DFT results

With PBEsol, we obtain for Cr3Hf2ZrN6 (Amm2) a formation energy per atom of -1.2 eV/atom.
With r2SCAN, we obtain for ordered Sn0.5Si0.5O2 (Pc) (-1% equibiaxial strain in (001)) an E(ε) − E(0) of 1.176 meV per atom and an average in-plane stress (tensile positive) of -0.758 GPa.
Calculations on NiCoFe (I4mm) with PBEsol yield a c-axis unscreened plasma energy of 5.708 eV, an orientationally averaged ρλ figure of merit of 6.346 10⁻¹⁶ Ω m², a ρλ figure of merit for basal-plane transport of 5.701 10⁻¹⁶ Ω m² and a c-axis resistivity–mean free path product of 8.198 10⁻¹⁶ Ω m².
Calculations on LiHNb2O6 (R3) with PBE yield a mh* (harmonic average over directions) of 1.748 m₀.
With r2SCAN, we obtain for ordered W0.875Mo0.125 (P-4m2) (+2% strain applied along the [110] axis) an E(ε) − E(0) of 6.165 meV per atom and a uniaxial tensile stress (negative in compression) of 5.916 GPa.
With HSE03, we obtain for Na3As (P63/mmc) a theoretical smallest direct gap of 0.595 eV.
With revPBE, we obtain for a sheet of Hf3TaS3Se5 (+0.5% biaxial strain in its plane) a D(E) averaged from about 0.2 eV below to about 0.2 eV above EF of 0.285 states/eV per atom.
With rSCAN, we obtain for CaSrPI (Pmm2) an electron band mass of 0.35 m₀.
Calculations on Li2SrNb2O7 (I4/mmm) (+0.5% uniaxial strain along [001]) with SevenNet-l3i5 (machine-learned potential) yield an E(ε) − E(0) of 0.071 meV per atom and a uniaxial tensile stress (negative in compression) of 0.368 GPa.
Calculations on Ta5ZrC6 (P-3m1) (-3% equibiaxial strain in (0001)) with r2SCAN yield a D(E) averaged from about 0.4 eV below to about 0.4 eV above EF of 0.281 states/eV per atom, an E(ε) − E(0) of 43.19 meV per atom and an average in-plane stress (tensile positive) of -20.76 GPa.
With SevenNet-0 (machine-learned potential), we obtain for Ba3Zr2NbO9 (P4/mmm) (remark: without LO-TO splitting) a highest phonon wavenumber at q = 0 (without LO–TO splitting) of 606 cm-1.
Calculations on MgNaBO3 (C2/c) with HSE06@PBE yield a theoretical band gap of 5.7 eV.
Calculations on CrMo3N4 (P-6m2) (-1.6% equibiaxial strain in (0001)) with r2SCAN+SOC yield a V/N of 9 A^3/atom.
With SevenNet-l3i5 (machine-learned potential), we obtain for Sn2ZrTiO6 (P4/mmm) a formation energy per atom of -2.2 eV/atom.
Calculations on Ca4ZnO5 (R-3m) with rigid-ion Morse (force field) yield a C44 of 83.44 GPa, an isotropic Poisson ratio (VRH) of 0.311, a longitudinal wave speed cL in a polycrystal of 7.040 km s⁻¹, a S-wave velocity of the polycrystalline material of 3.687 km s⁻¹ and a Debye characteristic temperature from elastic data of 526.5 K.
Calculations on SnSiGeO6 (P1) with PBE yield a V/N of 15 A^3/atom.